Calculated properties

As1 O6 Pb1 Sb1 (P312), in the unit cell of BaSbAsO6 by MACE-MPA-0 (machine-learned potential) -> Hill-averaged shear modulus GH 37.25 GPa, isotropic Young's modulus in the Voigt–Reuss–Hill (VRH) scheme 95.11 GPa, elastic tensor component C11 193.2 GPa, elastic tensor component C12 83.11 GPa, elastic tensor component C13 20.90 GPa, elastic tensor component C33 84.09 GPa